First-principles data

According to HSE, Ir incorporated on the Cd sublattice in wurtzite cadmium monosulfide (1/18 substitution) (remark: doubtful: it includes the strain energy of another functional's geometry) has a substitutional energy of 3.09 eV.

According to optB88-vdW, Pb incorporated on the Cd sublattice in Cd2GeAs4 (Pnma) (1/8 substitution) (remark: doubtful: it includes the strain energy of another functional's geometry) has a substitutional energy of 0.59 eV.

At the r²SCAN level, Ga incorporated on the Cd sublattice (next to 4 Te) in ordered Cd0.8Zn0.2Se0.2Te0.8 (I-4m2) (1/20 substitution) (remark: doubtful) shows a substitutional energy of 1.16 eV.

At the SevenNet-0 (machine-learned potential) level, Cd incorporated on the Sn sublattice in Sr2SnO4 (distrontium stannate) (Cmce) (1/4 substitution) shows a substitutional energy of 4.58 eV.

At the GGA-PBEsol level, Sb incorporated on the Mg sublattice in ordered Mg0.25Cd0.5Hg0.25S (Pm) (1/4 substitution) shows a substitutional energy of 4.02 eV.

At the r²SCAN level, Hg incorporated on the Zn sublattice (4-fold site) in Ca2Zn3GaGe4 (C222) (1/9 substitution) shows a substitutional energy of 0.54 eV.

According to HSE, Si substituting for P in GaBPSb (P3m1) (1 in 9) (remark: doubtful) has a substitutional energy of 1.63 eV.

According to r²SCAN, Si incorporated on the Al sublattice (site 2 of 2) in ordered In0.25Ga0.25Al0.5P (I-4) (1/10 substitution) has a substitutional energy of 2.29 eV.

At the HSE level, Mg incorporated on the Mn sublattice in Ba3Mn2WO9 (P-3m1) (1/4 substitution) (remark: doubtful: it includes the strain energy of another functional's geometry) shows a substitutional energy of -1.60 eV.

At the vdW-DF2 level, Co incorporated on the Pd sublattice (next to 8 Pd and 4 Sc) in ScHfPd6 (P4/mmm) (1/24 substitution) (remark: doubtful: it includes the strain energy of another functional's geometry) shows a substitutional energy of 1.40 eV.

At the GGA-PBEsol level, As incorporated on the N sublattice in Ga4Al2N3P3 (R3) (1/6 substitution) shows a substitutional energy of 0.17 eV.

At the GGA-PBEsol level, Ag substituting for Mg in Mg2ScPd2 (P-3m1) (1 in 12) shows a substitutional energy of 0.47 eV.

At the HSE level, S incorporated on the O sublattice in 2H-silver aluminium oxide (1/16 substitution) (remark: doubtful: it includes the strain energy of another functional's geometry) shows a substitutional energy of 3.85 eV.

According to GGA-PBEsol, Sb incorporated on the Po sublattice in La2PoH4 (R-3m) (1/4 substitution) has a substitutional energy of 1.29 eV.

At the r²SCAN level, O incorporated on the P sublattice in BaCu2P4 (Fddd) (1/24 substitution) shows a substitutional energy of -1.43 eV.

According to r²SCAN, Sn substituting for Si in Be2Si2P3As (C2) (1 in 16) (remark: doubtful: the cell isn't fully relaxed) has a substitutional energy of 0.80 eV.

According to r²SCAN+rVV10, P incorporated on the Mg sublattice in LiNbO3-type magnesium titanium trioxide (1/8 substitution) (remark: doubtful: it includes the strain energy of another functional's geometry) has a substitutional energy of 6.33 eV.

According to HSE, Si incorporated on the O sublattice (site 1 of 4) in Ba2ZnO3 (C2/c) (1/12 substitution) has a substitutional energy of 5.71 eV.

According to PET-OMat-S (machine-learned potential), Tl incorporated on the In sublattice (next to 2 As and 2 Te) in AgIn3As2Te2 (P-4m2) (1/12 substitution) has a substitutional energy of 0.68 eV.

According to GGA-PBEsol, P incorporated on the O sublattice (site 2 of 3) in KInGe2O6 (C2/c) (1/24 substitution) has a substitutional energy of 5.29 eV.

According to MACE-MPA-0 (machine-learned potential), In substituting for Al in Ba2Pd6AlAs (R-3m) (1 in 4) has a substitutional energy of 0.73 eV.

According to SevenNet-0 (machine-learned potential), Cl incorporated on the F sublattice in AgF3 (silver(III) fluoride) (Im-3) (1/24 substitution) (remark: doubtful) has a substitutional energy of 1.20 eV.

According to PET-OMAD-S (machine-learned potential), Al incorporated on the Mg sublattice in Ba4Mg3 (Cmmm) (1/12 substitution) has a substitutional energy of 0.14 eV.

At the BEEF-vdW level, Sb incorporated on the As sublattice in Sc4GeAsTe2 (P2/m) (1/4 substitution) (remark: doubtful: it includes the strain energy of another functional's geometry) shows a substitutional energy of 1.07 eV.

According to LDA, In substituting for Ir (8-fold site) in Ti2FeIr2PdAl2 (P-4m2) (1 in 8) (remark: doubtful: it includes the strain energy of another functional's geometry) has a substitutional energy of 3.36 eV.

According to HSE, As substituting for P (site 4 of 4) in In2GaBP4 (Pm) (1 in 16) has a substitutional energy of -0.27 eV.

According to r²SCAN+rVV10, Fe substituting for Cu in MoCuAl4 (P4/mmm) (1 in 4) has a substitutional energy of 0.99 eV.

At the r²SCAN level, Be incorporated on the Ge sublattice in A15 V3Ge (1/8 substitution) shows a substitutional energy of 1.81 eV.

According to HSE, P incorporated on the Si sublattice in GeSiC3 (R-3m) (1/8 substitution) (remark: doubtful: it includes the strain energy of another functional's geometry) has a substitutional energy of 1.58 eV.

At the LDA level, Cd incorporated on the Se sublattice in β-indium(II) selenide (1/16 substitution) (remark: doubtful: it includes the strain energy of another functional's geometry) shows a substitutional energy of 2.50 eV.

At the PET-OMAD-S (machine-learned potential) level, Sn incorporated on the Al sublattice in Nb4AlC2 (Cmcm) (1/4 substitution) shows a substitutional energy of 0.60 eV.

According to LDA, Zn substituting for Ga (site 2 of 2) in In3GaO6 (R-3) (1 in 4) has a substitutional energy of 3.08 eV.